First-principles data

high-pressure clinoenstatite (magnesium metasilicate) was studied in r²SCAN, where its nearest neighbours (Si–O) equals 1.59 Å and its nearest neighbours (Mg–O) equals 2.00 Å.

Within r²SCAN, Mg₆CrVO₈ (P4/mmm, no. 123) is found to have a nearest neighbours (Cr–O) of 2.11 Å, a nearest neighbours (Mg–O) of 2.11 Å and a nearest neighbours (V–O) of 2.12 Å.

Mg15Cr (P-6m2) was studied in r²SCAN, where its nearest neighbours (Mg–Cr) equals 3.09 Å and its nearest neighbours (Mg–Mg) equals 3.11 Å.

Within r2SCAN+U, Ba2VO4 (P21/c) is found to have a nearest neighbours (V–O) of 1.77 Å and a nearest neighbours (Ba–O) of 2.59 Å.

YAG (Y3Al5O12) (Ia-3d) was studied in r²SCAN, where its nearest neighbours (Al–O) equals 1.77 Å and its nearest neighbours (Y–O) equals 2.31 Å.

Within r2SCAN+rVV10, Ca2MgI6 (P-31m) is found to have a nearest neighbours (Mg–I) of 2.96 Å and a nearest neighbours (Ca–I) of 3.12 Å.

Within r2SCAN+rVV10, Ba₂SrIr (Cmmm, no. 65) is found to have a nearest neighbours (Ba–Ir) of 2.98 Å and a nearest neighbours (Sr–Ir) of 3.03 Å.

TiGe₂O₆ (C2/c, no. 15) was studied in r²SCAN, where its nearest neighbours (Ge–O) equals 1.73 Å and its nearest neighbours (Ti–O) equals 1.82 Å.

Po (Pm-3m) was studied in r2SCAN+rVV10, where its nearest neighbours (Po–Po) equals 3.32 Å.

beta-barium metaphosphate was studied in r²SCAN, where its nearest neighbours (P–O) equals 1.48 Å and its nearest neighbours (Ba–O) equals 2.77 Å.

Within r²SCAN, CaCu5-type EuCu₅ is found to have a nearest neighbours (Cu–Cu) of 2.49 Å and a nearest neighbours (Eu–Cu) of 2.96 Å.

Within r²SCAN, EuNbO3 (Imma) is found to have a nearest neighbours (Nb–O) of 2.03 Å and a nearest neighbours (Eu–O) of 2.54 Å.

Within r²SCAN, ThNi₂B₂C (I4/mmm, no. 139) is found to have a nearest neighbours (B–C) of 1.51 Å, a nearest neighbours (Ni–B) of 2.10 Å and a nearest neighbours (Th–C) of 2.61 Å.

Within r2SCAN+rVV10, In₂NpF₄ (P1̄, no. 2) is found to have a nearest neighbours (In–F) of 2.23 Å and a nearest neighbours (Np–F) of 2.24 Å.

Within r²SCAN, Sc₃Pd₁₂Sn (P4/mmm, no. 123) is found to have a nearest neighbours (Sc–Pd) of 2.80 Å, a nearest neighbours (Pd–Pd) of 2.81 Å and a nearest neighbours (Pd–Sn) of 2.82 Å.

β-Zn2P2O7 (C2/m) was studied in r²SCAN, where its nearest neighbours (P–O) equals 1.52 Å and its nearest neighbours (Zn–O) equals 2.01 Å.